Calculated properties

tetragonal Mo2N [I41/amd], substrate-free layer, 0.21 nm thick, parallel to the (100) plane, 1-atomic-layer slab by r2SCAN meta-GGA (remark: not checked against measurements; magnetic here, unlike the bulk, perhaps spuriously) -> excess energy with respect to bulk at 0 K 1.606 eV per atom, (E − E_bulk)/A at 0 K (A the nominal surface area) 2.29 J/m²
the reaction CH3CH2OH* → CH3CHOH* + H* on Mo(110) precovered with 10.7 O per nm², 1.12 nm² cell by harmonic transition-state theory on rev-vdW-DF2 (remark: this method missed its lab check on clean surfaces' barriers; the layer has a lower arrangement that the search missed) -> 200 °C forward rate constant, log10(k/s⁻¹) 0.8, 300 °C forward rate constant, log10(k/s⁻¹) 2.7, 400 °C forward rate constant, log10(k/s⁻¹) 4.1
β-Si3N4(0001) (6.0 NH2/nm², 6.0 NH/nm²), I atom (in I3Si; bonded to Si; one of 3 alike) of the adsorbed product of the step N-H* + SiI4 → N-SiI3* + HI, areal coverage of 0.67 per square nanometer by PBEsol ΔSCF on r2SCAN+rVV10 geometries (remark: not checked against measurements; the product may have lower forms) -> I 3d5/2 BE shift (reference: I attached to Si in SiI4 vapor) -1.94 eV
single antimony adatom at an A-type step, with its square microfacet, on Zn(0001) by transition-state theory on r2SCAN+rVV10 (remark: this method missed its lab check on barriers) -> rate constant k(25 °C) per path for terrace hops 1.2e+10 s⁻¹, rate constant k(100 °C) per path for terrace hops 3.4e+10 s⁻¹
C adatom dangling bond above a second-layer C, backed by three Si, near the nitrided SiO2/4H-SiC interface on the polar faces, 0.5 Å into the amorphous SiO2 from interface 1, the Si face, (0001), of 4H-SiC against nitrided SiO2, total charge -1, reaction: C-H + H in a bond of the channel → bare C + H2 by HSE06 + transition-state theory with a kT/h prefactor (remark: one path at one site in one model; the bonds that change differ from those named; a lower spin state wasn't relaxed; this method missed its lab check) -> common logarithm of the forward rate coefficient in s⁻¹, with zero-point correction, at 125 °C -40.3, common logarithm of the forward rate coefficient in s⁻¹, with zero-point correction, at 400 °C -18.4, log10 kr (s⁻¹, ZPE-corrected, T = 125 °C) 3.0, log10 kr (s⁻¹, ZPE-corrected, T = 400 °C) 7.3
RhSi [Pnma], Al migration by the vacancy mechanism, on Si's site, paired with a vacancy of Si, axes b < a < c by optB86b-vdW on r2SCAN geometries (remark: not checked against measurements) -> Eb(solute–vacancy), with Eb > 0 for attraction 0.06 eV
amorphous ternary oxide containing indium and zinc in a mole ratio of 2 to 1, O atom (neighbours Zn at 2.10 Å (which has 4 O), In at 2.13 Å (5 O), In at 2.15 Å (6 O), In at 2.21 Å (6 O)), non-defective cell, melt-quench realization 2, spectrum broadened by 1 eV, photon energies calibrated using the experimental ZnO peak by r2SCAN with a full core hole (remark: not checked against measurements; a learned potential made the glass) -> O K-edge absorption cross section at the 1st of 3 peaks 0.96 Mb, maximum cross-section σ_max of O K-edge absorption peak 2 of 3 0.65 Mb, O K-edge XANES peak cross-section (peak 3 of 3) 0.74 Mb
AlEt3 adsorbed on θ-TaN(0001), with a full layer of NH in the places of the next N, not dissociated, surface concentration 1.12E14 cm-2 by r2SCAN+rVV10 (remark: an idealized termination) -> shortest interfacial Al-N bond, adsorbate Al to substrate N 2.06 Å, largest change in Al-C bond length on adsorption 0.060 Å
pre-reactive complex for gas-phase ligand exchange between TiH3Cl and SiH4 to form TiH4 and SiH3Cl, multiplicity: singlet by ωB97X-D3(BJ) -> r_Si–Cl (bond formed during the reaction) 4.17 Å, Si-Cl Mayer bond order (bond formed by the reaction) 0.00
non-crystalline SiOCN with 11 atom % H (represented by Si40O40N18C10H14), reaction Si-C + H2S → Si-SH + H-C of one molecule with one Si-C bond, a single Si–C bond of 2.03 Å picked for a low-lying TS, where the attacked Si has 1 O, 1 N and 2 C neighbours and the leaving C has 4 Si, inclined at 99°, 115° and 116° to the bond by PBE0-D3(BJ) on r2SCAN+rVV10 geometries (remark: the glass is a bond-switching model) -> calculated band gap at Γ of the host cell before the molecule is added 6.04 eV, calculated HOMO–LUMO gap of the reactant-complex cell at Γ 6.04 eV, calculated Γ-point electronic gap of the cell in the reaction's final state 5.66 eV
In on Al's site near the interface of Al2O3 on As-terminated In0.5Ga0.5As(001), 0.2 Å into the amorphous Al2O3 from interface 1, the upper As-terminated (001) face of In0.5Ga0.5As against Al2O3, at a site bonded to 1 As + 4 O by HSE06 hybrid DFT (remark: one site in one model) -> spin-only total magnetic moment of the supercell, charge state -2 0.00 Bohr magnetons, length of the shortest bond formed by the In atom, with O, charge state -2 2.135 Å, net atomic charge on the In atom from IAO population analysis, charge state -2 0.58 e
Mg in hcp Ru at the symmetric tilt grain boundary with boundary plane (11-24) and rotation axis [1-100], preferred interstitial site, areal solute density 1/0.65 nm⁻² by r2SCAN meta-GGA (remark: this method missed its lab check) -> ΔE_seg (bulk Ru substitutional reference, negative = exothermic segregation) 0.60 eV
β-Ga2O3, Li dopant on a Ga site neighboring a missing O atom, with the O site 3-coordinated by Ga (⟨d⟩ = 1.91 Å) and the Ga site 6-coordinated by O (⟨d⟩ = 2.00 Å), net spin moment 1 μ_B at q = -1, 0 μ_B at q = -2, q = -2 metastable by DD-r2SCAN (remark: one charge is never the lowest (negative U); one vibration describes it poorly; the host also self-traps holes; such barriers missed their lab check, and real ones can be far lower) -> hole capture barrier from Marcus theory (initial charge state -2) 1.01 eV
amorphous Ga-Zn oxide (Ga:Zn = 1:2), Zn atom (bonded to 4 O; 3.53 Å from the defect) at an O vacancy holding one H (charge +1; as H on metal; the missing O was bonded to 1 Ga and 2 Zn; nearest metals Ga at 1.8 Å, Zn at 1.9 Å, Zn at 2.6 Å, Zn at 3.4 Å and Ga at 3.4 Å) by HSE06 on r2SCAN geometries (remark: such values missed their lab check; a learned potential made the glass) -> C_Q (e²qQ/h) of ⁶⁷Zn 17.9 MHz
N absorbed interstitially just under the Al-terminated Al3Ti(110) surface, N areal density 1.4 nm⁻², energetically preferred site in the top 2.15 Å of the solid by RPBE on rescaled rev-vdW-DF2 geometries (remark: the same calculation in rev-vdW-DF2 missed its lab check on pure metals) -> reaction energy ΔE for NH3(g) → absorbed N + 3/2 H2(g) (ΔE < 0 exothermic) 0.08 eV, relative energy vs. surface N 0.19 eV
amorphous ternary oxide containing gallium and zinc in a mole ratio of 1 to 5, Zn atom (bonded to 5 O at 1.99 to 2.14 Å), quenched sample no. 5, free of defects by r2SCAN with semicore states (remark: such values missed their lab check; a learned potential made the glass) -> C_Q (e²qQ/h) of ⁶⁷Zn 20.4 MHz
wurtzite GaN [P63mc], B on Ga's site next to Mg on Ga's site, charge 0, C1 symmetry, local vibrational mode: the 2nd highest of 9 by r2SCAN meta-GGA -> harmonic vibrational frequency 884 cm⁻¹, harmonic local-mode frequency with boron-10 substituted for the defect's boron-11 atom 911 cm⁻¹, ν̃_harm (¹⁴N → ¹⁵N at an N 1.53 Å from the defect B) 878 cm⁻¹
Al(C2H5)3 adsorbed on Al-terminated γ-TiAl(110) precovered with 6.6 I per nm², 1.37 nm² cell by rev-vdW-DF2 (remark: this method missed its lab check on clean surfaces; the surface itself rearranges; may include a further rebuilding of the surface) -> adsorption energy E_ads (negative = bound) -0.73 eV
SiH2Cl2 adsorbate on Si-terminated Mo3Si(110) bearing 8.9 Cl atoms nm⁻², supercell area of 1.35 nm² by rev-vdW-DF2 (remark: it may split as it lands) -> d(Cl–Si) in the adsorbate 2.06 Å, d(Si–H) in the adsorbate 1.48 Å
the reaction AlH(CH3)2* → AlH(CH3)* + CH3* on Al/Co-terminated CoAl(110) precovered with 6.6 Cl per nm², 0.91 nm² cell by harmonic transition-state theory on optB88-vdW//rev-vdW-DF2 (remark: the same calculation in rev-vdW-DF2 missed its lab check on clean surfaces' barriers; the barrier may be too high, as the path starts above the reactants' lowest state; further bonds break past the saddle) -> 200 °C forward rate constant, log10(k/s⁻¹) 6.5, 300 °C forward rate constant, log10(k/s⁻¹) 7.4, 400 °C forward rate constant, log10(k/s⁻¹) 8.0, log10(reaction probability per collision from the gas) at 300 °C, site blocking by the layer ignored 0.0
wurtzite AlN [P63mc], Hf on Al's site next to a vacancy of Al, charge -2 by r2SCAN meta-GGA -> net atomic charge from Bader analysis for one N atom 1.6 Å from the center of the defect -2.03 e, net atomic charge from Bader analysis for one N atom 1.8 Å from the center of the defect -2.30 e, average partial charge from Bader analysis of 2 nitrogen atoms 2.7 Å away from the defect center -2.22 e, average partial charge from Bader analysis of 2 aluminum atoms 2.7 Å away from the defect center 2.40 e, average partial charge from Bader analysis of 2 nitrogen atoms 3.0 Å away from the defect center -2.32 e, average partial charge from Bader analysis of 3 aluminum atoms 3.4 Å away from the defect center 2.40 e
hydroxylated monoclinic HfO2(001), with 7.6 bridging OH per nm², band of the bend of OH bonded to two Hf (the 4th highest in wavenumber of 4 such; one mode per cell) at the reacting site after the step O-H* + MoO2Cl2 → O-MoO2Cl* + HCl, 1.1 nm² cell by rev-vdW-DF2 (remark: such values missed their lab check in r2SCAN+rVV10; the product may have lower forms) -> harmonic frequency 687 cm⁻¹
Al2O3/GaN(0001) with Ca_Ga near the interface, in the GaN, 3.3 Å away from interface 1 with Al2O3, gallium face (0001) by HSE06 hybrid DFT (remark: one site in one model; involves a charge at which the stack's own anions bond to each other; this method missed its lab check) -> E(+1/-1) − EV, with EV of GaN 0.78 eV
gas-phase ligand exchange SiH(N(CH3)2)3 + Si2H6 → SiH2(N(CH3)2)2 + CH3N(CH3)SiH2SiH3 by transition-state theory with Eckart tunneling on r2SCAN-D4//ωB97X-D3(BJ) (remark: not checked against measurements) -> log₁₀ of the rate coefficient in cm³ molecule⁻¹ s⁻¹ at 100 °C in the high-pressure limit -29.2, log₁₀ of the rate coefficient in cm³ molecule⁻¹ s⁻¹ at 200 °C in the high-pressure limit -26.4, log₁₀ of the rate coefficient in cm³ molecule⁻¹ s⁻¹ at 300 °C in the high-pressure limit -24.5, log₁₀ of the rate coefficient in cm³ molecule⁻¹ s⁻¹ at 400 °C in the high-pressure limit -23.1
Si(110) slab with H atoms on the remaining surface sites, band of the Si-H stretch of SiH2 bonded to Cl and Ge (the higher in wavenumber of 2 such; one mode per cell) at the reacting site after the step SiH2Cl2(g) → SiH2Cl* + Cl* (at two bonded surface atoms (bare Si and bare Ge)), 1.3 nm² surface cell by r2SCAN+rVV10 (remark: not checked against measurements; the product may have lower forms) -> IR intensity per cell with the field normal to the surface 0.5 km/mol
hydroxylated m-ZrO2(-111) at a bridging OH coverage of 4.5 nm⁻², Br atom (bonded to Hf; one of 2 alike) of intact adsorbed HfBr4, areal coverage of 0.75 per square nanometer by r2SCAN ΔSCF on r2SCAN+rVV10 geometries (remark: not checked against measurements; a bond of the surface opens) -> Br 3d5/2 BE shift (reference: Br attached to Hf in HfBr4 vapor) -3.02 eV, initial-state component of the Br 3d5/2 binding energy shift with respect to Br bound to Hf in gaseous HfBr4 -2.04 eV, core-hole screening part of the Br 3d5/2 CLS relative to Br bonded to Hf in an isolated HfBr4 molecule -0.98 eV
a single Zn adatom on monolayer h-BN by r2SCAN+rVV10 (remark: this method missed its lab check on metal adatoms) -> energy of adsorption from the free atom (negative for stable adsorption) -0.140 eV
tetragonal HfSiO4 [I41/amd], Sb dopant on a Hf site, μ_tot(q = -3) = 0 μB, μ_tot(q = -4) = 1 μB by HISS (remark: one charge is never the lowest (negative U); such values missed their lab check) -> E(q = -3, Req of q = -4) − E(q = -3, Req of q = -3) 1.61 eV, Huang–Rhys factor in charge state -3, starting from the geometry of charge state -4 50, effective phonon energy at charge -3, -3/-4 configuration coordinate 28 meV, E(q = -4, Req of q = -3) − E(q = -4, Req of q = -4) 1.37 eV, Huang–Rhys factor in charge state -4, starting from the geometry of charge state -3 44, effective phonon energy at charge -4, -3/-4 configuration coordinate 26 meV
monoclinic Ni3Sn4 [C2/m], (110) single crystal, in-plane transport perpendicular to [001], fully diffuse surface scattering (p = 0) by r2SCAN + a Boltzmann size-effect model (remark: not checked against measurements; its bulk resistivity comes from a calculation that missed its lab check) -> 295 K resistivity of a 5 nm-thick film 51.3 μΩ·cm, 295 K resistivity of a 10 nm-thick film 37.1 μΩ·cm, 295 K resistivity of a 20 nm-thick film 29.2 μΩ·cm
Ge(100)-(2×1), with one OH and one H on each dimer, and every OH on the same side of the row, etch step (*Ge)2(*GeH)Ge(OH) + HF(g) + H2O(g) → (*Ge)(*GeH)GeF(OH) + *GeH + H2O(g) (HF breaking the Ge-Ge back bond, with H2O as the proton's relay), at the Ge that starts bonded to O at 1.80, Ge at 2.44, Ge at 2.45 and Ge at 2.52 Å, whose 2.44 Å bond breaks, 1.28 nm² cell by transition-state theory on rev-vdW-DF2//r2SCAN+rVV10 (remark: r2SCAN+rVV10 missed its lab check on barriers; a higher saddle may lie on the way) -> log base 10 of the per-second reaction rate constant of the adsorbed species at 25 °C -19.2, log base 10 of the per-second reaction rate constant of the adsorbed species at 250 °C -5.6, log base 10 of the per-second reaction rate constant of the adsorbed species at 600 °C 1.8
gaseous SCl3, name: sulfur trichloride by G0W0@ωB97X-D3(BJ)//ωB97X-D3(BJ) (remark: not checked against measurements) -> binding energy of occupied level 7 counted down from the HOMO, degenerate levels counted once 12.7 eV, binding energy of occupied level 8 counted down from the HOMO, degenerate levels counted once 13.4 eV, binding energy of occupied level 9 counted down from the HOMO, degenerate levels counted once 14.5 eV, binding energy of occupied level 10 counted down from the HOMO, degenerate levels counted once 15.1 eV, binding energy of occupied level 11 counted down from the HOMO, degenerate levels counted once 15.9 eV, binding energy of occupied level 12 counted down from the HOMO, degenerate levels counted once 16.2 eV
AbA-BcB-AbA-BcB-AbA-stacked 5-layer WSe2, registry given bottom first, anions in caps by rev-vdW-DF2 (remark: not checked against measurements; sensitive to the choice of valence shells) -> binding energy per interface between layers 22.48 meV/Å²